Simulation summary

gas-phase protolysis MoCp(CO)2(NO) + HCl → MoCl(CO)2(NO) + CpH by PW6B95-D3(BJ)//ωB97X-D3(BJ) (remark: the same calculation in ωB97M-V missed its lab check on transition metals' reaction enthalpies) -> enthalpy change of the reaction at 298 K 102.8 kJ mol⁻¹